Formula, Space group, Case, Functional, Result
Pa5N7Te3, P4/nmm, element: Te, r²SCAN, main component V_zz of the tellurium EFG tensor 7.62 10²¹ V/m²; field-gradient asymmetry (V_xx − V_yy)/V_zz at the Te nucleus 0.00
Ge5O(AsO4)6, P-31c, -, r2SCAN+rVV10, heat of formation -1.48 eV atom⁻¹
Cu2InAlSe4, I-4, -, HSE06, heat of formation -0.70 eV atom⁻¹
NiIrO3, R3c, -, r²SCAN, mass density 9.75 g/cm^3; cohesive energy 4.97 eV atom⁻¹; DOS at the Fermi level 0.33 per eV per atom